We ran HSE06 on an O vacancy near the interface of amorphous Al2O3 on amorphous InGa3Zn2O8 (1.2 Å into the amorphous Al2O3 from interface 1, at a site bonded to 2 Al + 1 Ga) (remark: one site in one model; shallow levels aren't counted; a nearby site is lower; a lower state of another sort isn't counted; includes a wider rearrangement of the stack; a lower structure may be missing) and found that its charge state stable throughout the band gap of amorphous InGa3Zn2O8 is 2 e.
We ran HISS on near-interfacial V_O defect with one F atom added, a-HfO2 on a-InGa3Zn2O8 (2.0 Å into the amorphous HfO2 from interface 1) (remark: one site in one model; shallow levels aren't counted) and found that its charge state stable throughout the band gap of amorphous InGa3Zn2O8 is 1 e.